The reaction Ru(PhEt)(Et-chd·H)* + H2 → RuH(PhEt)* + Et-chd·H2 on a-HfO₂ substrate with 6.7 OH per nm² after the Ru(PhEt)(Et-chd) precursor has reacted with a surface O-H group to give bound O-Ru(PhEt)(Et-chd·H) (1.19 nm² cell) was studied in optB88-vdW//r2SCAN+rVV10 (remark: not checked against measurements; a lower path may exist; one patch of a glass that a learned potential made; the precursor's own reaction is doubtful; the saddle may be that of another motion), where its barrier height measured from the adsorbed state equals 1.03 eV and its transition-state energy relative to the separated reactants equals 0.83 eV.